Calculations on an O atom (neighbours Ga at 1.95 Å (which has 5 O), Zn at 2.06 Å (4 O), In at 2.12 Å (5 O), In at 2.29 Å (5 O); 1.58 Å from the defect) at an O vacancy (charge +2; the missing O was bonded to 1 In, 1 Ga and 2 Zn; nearest metals Ga at 2.0 Å, Zn at 2.1 Å, Zn at 2.2 Å, In at 2.4 Å and Ga at 3.5 Å) in amorphous InGaZnO4 (a-InGaZnO4) (1 eV line broadening, absolute energy scale set by the measured peak of ZnO) with r2SCAN with half a core hole (remark: such values missed their lab check; a learned potential made the glass) yield an O K-edge XAS peak position (5th of 5 peaks) of 544.6 eV.